DFT results

| Formula | Symmetry | Functional | Remark | Result |
|---|---|---|---|---|
| Mn₂FeAs | #63 | DFT (r2SCAN) | - | largest atomic magnetic moment 3.83 μ_B; magnetization 0.00 T; abs((N_↑ − N_↓)/(N_↑ + N_↓)) at EF 0.0 %; energy of the lowest non-ferromagnetic order relative to the ferromagnetic state -97.5 meV per magnetic atom |
| Mn₃Co₆Sn₂As | #65 | DFT (r2SCAN) | - | largest atomic magnetic moment 3.60 μ_B; magnetization 1.23 T; abs((N_↑ − N_↓)/(N_↑ + N_↓)) at EF 72 %; energy of the lowest non-ferromagnetic order relative to the ferromagnetic state 53 meV per magnetic atom |
| Ba₂CoRuO₆ | #12 | DFT (r2SCAN) | - | largest atomic magnetic moment 2.78 μ_B; magnetization 0.00 T |
| CeRu₂B₂ | #70 | DFT (r2SCAN) | the magnetic order is undecided | largest atomic magnetic moment 0.56 μ_B; abs((N_↑ − N_↓)/(N_↑ + N_↓)) at EF 68 % |